Simulation summary

| crystal | symmetry | method | result |
|---|---|---|---|
| CaSc₂O₄ (calcium scandium oxide) | #227 | DFT (r2SCAN) | B/G 2.80; longitudinal sound velocity v_L 7.88 km s⁻¹; shear wave velocity 3.87 km s⁻¹; mean acoustic wave velocity 4.35 km s⁻¹; Debye temperature (Θ_D) 546 K; minimum phonon thermal conductivity 1.5 W/m-K |
| MnCo₃C (manganese cobalt carbide) | #221 | DFT (r2SCAN) | DOS at E_F 0.46 per eV per atom |
| Cs₂RbTiF₆ (cesium rubidium titanium fluoride) | #2 | r²SCAN+U | m_e* (DOS) 11 m₀; effective conduction band density of states (300 K) 9.5e+20 per cm³; energy of the next same-spin conduction band above the lowest conduction band 0.00 eV; separation between E_c↑ and E_c↓ 0.64 eV; hole DOS effective mass 17 m₀; valence-band effective DOS at 300 K 1.8e+21 per cm³ |
| Ba₄PbSe₅ (barium lead selenide) | #79 | r²SCAN+rVV10 | per-atom electron population of the occupied Ba(5p) states 6.0; Ba 5p-band center vs. VBM (occupied states) -11.92 eV; per-atom electron population of the occupied Pb(6s) states 1.9; Pb 6s-band center vs. VBM (occupied states) -6.65 eV; per-atom electron population of the occupied Pb(6p) states 1.7; per-atom electron population of the occupied Se(4p) states 5.3 |
| MgCuSn₂P₄ (magnesium copper tin phosphide) | #82 | DFT (r2SCAN) | Cu–P nearest-neighbor distance 2.28 Å; Mg–P nearest-neighbor distance 2.52 Å; Sn–P nearest-neighbor distance 2.52 Å |
| BaLaIn | P4/nmm | DFT (r2SCAN) | La–In nearest-neighbor distance 3.33 Å; Ba–In nearest-neighbor distance 3.51 Å |
| Mg₂Pd₂Au intermetallic | #12 | DFT (r2SCAN) | mean net atomic charge of Mg from Bader analysis 1.59 e; mean net atomic charge of Pd from Bader analysis -1.02 e; mean net atomic charge of Au from Bader analysis -1.15 e |
| Pt9AgSn2 | P4/mmm | DFT (r2SCAN) | V_zz at the Ag nucleus 0.87 ×10²¹ V/m²; electric field gradient asymmetry η at the silver nucleus 0.00; V_zz at the Sn nucleus -0.84 ×10²¹ V/m²; electric field gradient asymmetry η at the tin nucleus 0.00 |
| Sc₅O (scandium oxide) | #15 | DFT (r2SCAN) | net spin moment 0.13 Bohr magnetons per atom |
| Sr₃Al₂Si₂ (strontium aluminum silicide) | #71 | DFT (r2SCAN) | interband ε_2 at 3 eV 13; interband ε_2 at 5 eV 5.2 |
| C17H14O6 | P-1 | r²SCAN+rVV10 shifted to the HSE06 gap | refractive index at 589 nm for light polarized at 16° to b 1.53; index of refraction at 33° to the a-axis for a wavelength of 589 nm 2.04; n(589 nm) at 32° from c 2.35 |
| NaAlAs₂O₇ | #14 | DFT (r2SCAN) | computed band-gap energy 3.94 eV |
| ZnCrN₂ (zinc chromium nitride) | #122 | DFT (r2SCAN) | ρλ along the worst axis 181 ×10⁻¹⁶ Ω m²; current spin polarization 100 % |
| Pd₈Al₂Bi intermetallic | #8 | DFT (r2SCAN) | average QTAIM atomic volume of Pd 17.9 Å3; average QTAIM atomic volume of Al 6.9 Å3; average QTAIM atomic volume of Bi 18.7 Å3 |
| Sr₂Au₂Bi intermetallic | #65 | r²SCAN+rVV10 | density of states at the Fermi energy including spin-orbit interaction 0.29 per eV per atom |
| CaFeIrGe2 | I-4m2 | DFT (r2SCAN) | atomic volume 17.5 A^3/atom |
| Sc12RhIn3 | P4/mmm | DFT (r2SCAN) | per-atom electron population of the occupied Sc(3d) states 1.8; DOS-weighted average of E − E_F over occupied Sc 3d states -1.17 eV; per-atom electron population of the occupied Rh(4d) states 8.4; DOS-weighted average of E − E_F over occupied Rh 4d states -2.54 eV; per-atom electron population of the occupied In(5s) states 1.3; DOS-weighted average of E − E_F over occupied In 5s states -5.84 eV |
| LaBiO₂Cl₂ | #99 | DFT (r2SCAN) | Bi–O nearest-neighbor distance 2.31 Å; La–O nearest-neighbor distance 2.41 Å; La–Cl nearest-neighbor distance 3.07 Å |
| Al2Se3 | Cc | r²SCAN shifted to the HSE06 gap | index of refraction at 20° to the a-axis for a wavelength of 589 nm 2.44; refractive index along the b axis at 589 nm 2.46; n(589 nm) at 51° from c 2.48 |
| MgAg3Au4 | I4/mmm | DFT (r2SCAN) | unscreened free-carrier plasma energy ħω_p 8.05 eV; minimum Drude plasma frequency over polarization directions 7.50 eV; localised surface plasmon Q factor (−ε_1/ε_2) for 633 nm light 2.6; α_s (opaque sample) 18 %; T_lum (film thickness 10 nm) 46 %; hyperbolic bandwidth 0.00 eV |
| Ag₂USb₂S₆ | #12 | hybrid DFT (HSE06) | computed band-gap energy 1.53 eV |
| Ta₂Ni₉Ga intermetallic | #123 | DFT (r2SCAN) | density of states at the Fermi energy including spin-orbit interaction 0.51 per eV per atom |
| Mg₆Cd₂Ga intermetallic | #189 | DFT (r2SCAN) | per-atom electron population of the occupied Cd(4d) states 10; DOS-weighted average of E − E_F over occupied Cd 4d states -9.39 eV; per-atom electron population of the occupied Ga(4s) states 1.7; DOS-weighted average of E − E_F over occupied Ga 4s states -6.36 eV; per-atom electron population of the occupied Ga(4p) states 3.6; DOS-weighted average of E − E_F over occupied Ga 4p states -2.67 eV |
| NaSr₃Cl₇ (sodium strontium chloride) | #63 | r²SCAN+rVV10 | Na–Cl nearest-neighbor distance 2.68 Å; Sr–Cl nearest-neighbor distance 2.89 Å |
| TiNbSbO6 | P-1 | hybrid DFT (HSE06) | computed band-gap energy 3.44 eV |
| Y₃Cu₄Ga₂ intermetallic | #12 | DFT (r2SCAN) | atomic volume 18.7 A^3/atom |
| Ba₂GdPaO₆ (barium gadolinium protactinium oxide) | #225 | DFT (r2SCAN) | Gd spin moment magnitude (with SOC) 6.80 μ_B; net spin moment with SOC 6.97 μB per formula unit |
| La4YSe5 | I4/m | r²SCAN+rVV10 | Y–Se nearest-neighbor distance 2.89 Å; La–Se nearest-neighbor distance 3.02 Å |
| BaPtSeO6 | P312 | hybrid DFT (HSE06) | computed smallest direct band-gap energy E_g,dir 3.86 eV; computed band gap with SOC 3.61 eV; computed lowest direct energy gap with spin–orbit effects 3.61 eV |
| MgFe₂RuC (magnesium iron ruthenium carbide) | #123 | DFT (r2SCAN) | largest local spin moment inside an integration sphere 2.37 μ_B; energy of the most stable non-altermagnetic spin configuration with respect to the most stable altermagnetic one -179 meV per magnetic atom |
| Ag₆PtF₁₂ (silver platinum fluoride) | #148 | DFT (r2SCAN) | mean net atomic charge of Ag from Bader analysis 0.98 e; mean net atomic charge of Pt from Bader analysis 1.99 e; mean net atomic charge of F from Bader analysis -0.66 e |
| MnIr₃Ga₂ intermetallic | #65 | DFT (r2SCAN) | Mn 3d partial density of states at the Fermi level per eV per Mn atom 0.21; Ir 5d partial density of states at the Fermi level per eV per Ir atom 0.32; Ga 4s partial density of states at the Fermi level per eV per Ga atom 0.008; Ga 4p partial density of states at the Fermi level per eV per Ga atom 0.072 |